Simulation summary

W4Ti3(0001) surface in R-3m, 19.0-Å-thick slab by DFT (LDA) (remark: doubtful: it includes the strain energy of another functional's geometry) => surface energy 3.38 J/m2
SnGe2 in Cmcm, (001) surface, 6.9 Å film, hydrogen-capped by DFT (r2SCAN) => density of states within about 0.2 eV of the Fermi level 0.034 states/eV per atom
H4Pb2CuO4Cl2 in P4mm by MN15 => computed widest gap near the Fermi level 4.646 eV, computed gap between filled and empty levels 4.646 eV, largest spin moment on one atom 0.717 μB
Zn4SSeTe2 in R3m, Cl_{Se} center (site 2 of 2), 1-in-6 replacement by DFT (r2SCAN) => lattice constant a 4.150 Å, lattice constant c 80.69 Å, mean distance from the doped site to its 4 nearest neighbours 2.635 Å, change in volume per atom 1.248 %
GaBNP in P3m1, neutral Ga_{i} center, vs. pure elements, 36 atoms/cell by DFT (r2SCAN) => formation energy 7.71 eV
AuHS in Aem2, sheet, 2 layers by r²SCAN+D3(BJ) => electron affinity 2.78 eV
NiRh4Si2 in R-3m by DFT-PBEsol (remark: without LO-TO splitting) => highest zone-center phonon 336 cm-1
RuTa2ZrBa4O12 in R-3m by BEEF-vdW => electron effective mass 0.97 m_e